Q: What does r2SCAN+rVV10 give for the (001) facet of orthorhombic CrTi2CN2 (Immm, No. 71) (13.3 Å film)?
A: The work function is 3.4 eV.

Q: What does vdW-DF3-opt2 give for a (110)-cut slab of Zn2Ag8Sc (about 8 Å thick (on the ordered crystal's own axes))?
A: The work function is 4.6 eV.

Q: What does HSE12s give for the (10-11) facet of rhombohedral Sn4CuNi2 (R-3m, No. 166) (10.7 Å film)?
A: The work function is 4.4 eV.

Task: estimate the BEEF-vdW result for a (100) film of Cr4Ru (about 10 Å thick ({210} on the underlying cubic axes)).
Answer: work function 4.5 eV